First-principles data

At the DFT-HSE06 level, the (010) surface of CaRuGa2 (Pnma) (10.2 Å film) shows a calculated band gap of 0.00 eV.

At the r2SCAN+SOC level, the (110) surface plane of tetragonal InZn2Sc3 (P4/mmm, no. 123) (11.7 Å thick film) shows a work function of 3.96 eV.

At the DFT-r2SCAN level, Zn8BS9 (R3m) (far pair) (remark: doubtful) shows an interaction energy of the pair (negative for attraction) of -0.253 eV.

At the DFT-r2SCAN level, Ca-site La (La_Ca) in orthorhombic Cu2CaO3 (Pmmn, no. 59) (1 of 8 replaced) (remark: doubtful) shows a substitution energy of -1.46 eV.

According to rev-vdW-DF2, a neutral Pt vacancy (8-fold site) in Ca2Pt3InGa4 (P-4m2) (30-atom cell) has a density of states within about 0.4 eV of the Fermi level of 0.462 states/eV per atom.

At the DFT-HSE06 level, the (11-20) surface of La3N2S (P-3m1) (7.6 Å film) shows a work function of 2.64 eV.

At the DFT-PBEsol level, a thin (101)-oriented layer of Au3Zr2Mg (approximately 12 Å in thickness, {301}-oriented with respect to the parent tetragonal axes) shows a density of states within about 0.2 eV of the Fermi level of 0.839 states/eV per atom.

At the MACE-MPA-0+D3(BJ) (machine-learned potential) level, Al-site Hg (Hg_Al) (site 1 of 2) in triclinic Al2Ga3BAs6 (P1, no. 1) (1 of 4 replaced) shows a substitution energy of 1.56 eV.